First-principles data

Crystal & Space group & Functional & Result \\
\hline
monoclinic tantalum niobium arsenide (TaNbAs$_{2}$) & Cm & PET-OMAD-S (machine-learned potential) & E$_{form}$ -0.43 eV/atom \\
rhombohedral hafnium zirconium vanadium selenide (HfZrVSe$_{6}$) & R3 & HSE12s & net spin moment 0.19 Bohr magnetons per atom \\